RPBE//rev-vdW-DF2 gives the dissociation step *CNH2 → *NH2 + *C on the (0001) facet of Ti5Si3 terminated by both Si and Ti (remark: the program warned about an electronic state; a lower path, on which other bonds change too, may exist) an activation energy (E_a) relative to the adsorbed reactant state of 1.20 eV.
HSE06 predicts that a strontium–hafnium defect pair (SrLa–HfLa) in hexagonal lanthanum oxide [P-3m1] (in its lowest form at each charge) (remark: the supercell may bias an open shell's anisotropy; unreliable, as a carrier is only weakly bound; depends on the cell's size; not checked against measurements) has a Fermi level above E_V at which the stable charge state changes between -1 and -2, for a hydrostatic volume change of -1.5% of 5.031 eV, a Fermi level above E_V at which the stable charge state changes between -1 and -2, for a hydrostatic volume change of +1.5% of 4.948 eV, a (-1/-2) charge transition level above the VBM at -2% biaxial strain in the (001) plane of 5.098 eV, a (-1/-2) charge transition level above the VBM at +2% biaxial strain in the (001) plane of 4.755 eV, a Fermi level above E_V at which the stable charge state changes between -1 and -2, for the lowest-energy defect orientation at -1% strain under uniaxial stress along [100] of 4.969 eV and a Fermi level above E_V at which the stable charge state changes between -1 and -2, for the lowest-energy defect orientation at +1% strain under uniaxial stress along [100] of 4.964 eV.
RPBE ΔSCF on r2SCAN+rVV10 geometries gives an F atom (bonded to Ir of the surface; one of 2 alike) of reacted SF4 (split into F2OS (with O from the slab, on Ir) and 2 × F (on Ir)) on 0.25 ML O(fcc)/Ir(111)-(2×2) (coverage 0.98 per nm²) (remark: not checked against measurements; other products may be lower) a ΔE_B(F 1s) + Φ(adsorbate-free surface), relative to the average over 4 F bonded to S in gaseous SF4 of -6.29 eV.
G0W0@ωB97X-D3(BJ)//ωB97X-D3(BJ) predicts that gaseous CoFCl (name: chlorofluorocobalt) (remark: not checked against measurements) has an IE of occupied level 7, numbered from the top with degenerate levels merged of 14.5 eV, an IE of occupied level 8, numbered from the top with degenerate levels merged of 14.6 eV, an IE of occupied level 9, numbered from the top with degenerate levels merged of 15.6 eV, an IE of occupied level 10, numbered from the top with degenerate levels merged of 16.3 eV, an IE of occupied level 11, numbered from the top with degenerate levels merged of 17.0 eV and an IE of occupied level 12, numbered from the top with degenerate levels merged of 24.8 eV.